compound	case	theory	remark	areal density of contacts from the film's O to the electrode's Zr [per nm²]	shortest length of contacts from the film's O to the electrode's Zr [Å]	mean length of contacts from the film's O to the electrode's Zr [Å]	areal density of contacts from the film's Zr to the electrode's Zr [per nm²]	shortest length of contacts from the film's Zr to the electrode's Zr [Å]	mean length of contacts from the film's Zr to the electrode's Zr [Å]
orthorhombic (Pca2_1) ZrO₂(001) ferroelectric capacitor with Zr(0001) electrodes at zero bias	8 cation planes thick, hcp Zr strained to fit the film, abrupt single-domain model, polarization counted from cubic fluorite, at the interface that the polarization points away from	r²SCAN+rVV10	not checked against measurements; the electrode is strained by up to 6.2%; an electrode reconstructed	25.0	2.15	2.31	28.8	3.07	3.49